Computed values

formula  symmetry  functional  result
Y2O2(SO4)  I-42m  r²SCAN  density of states effective mass for electrons 1.6 m₀; Nc at 300 K 4.9e+19 cm⁻³; spacing of the two lowest CBs 0.18 eV; effective mass (holes) 3.1 m₀; hole DOS mass mdh 13 m₀; effective density of states at the valence band edge at 300 K 1.2e+21 cm⁻³
Sc3SeBr4Cl3  P3m1, No. 156  r²SCAN+rVV10  density of states effective mass for electrons 6.0 m₀; Nc at 300 K 3.7e+20 cm⁻³; spacing of the two lowest CBs 0.00 eV; effective mass (holes) 2.4 m₀; hole DOS mass mdh 5.5 m₀; effective density of states at the valence band edge at 300 K 3.3e+20 cm⁻³
terbium orthothiophosphate  I41/acd, No. 142  r²SCAN  density of states effective mass for electrons 3.9 m₀; Nc at 300 K 1.9e+20 cm⁻³; spacing of the two lowest CBs 0.00 eV; effective mass (holes) 1.6 m₀; hole DOS mass mdh 2.5 m₀; effective density of states at the valence band edge at 300 K 9.7e+19 cm⁻³
LiCrPO4  P21/m, No. 11  r²SCAN+U  density of states effective mass for electrons 7.8 m₀; Nc at 300 K 5.4e+20 cm⁻³; spacing of the two lowest conduction bands in the spin channel of the CBM 0.00 eV; effective mass (holes) 10 m₀; hole DOS mass mdh 13 m₀; effective density of states at the valence band edge at 300 K 1.2e+21 cm⁻³